Computed values

Formula & Space group & Theory & Remark & Excess enthalpy over a mechanical mixture of C2/m TeSe2 and C2/m NbSe2 [meV atom⁻¹] \\
\hline
Nb3TeSe8 & C2/m & LDA & doubtful: it includes the strain energy of another functional's geometry & 75.67 \\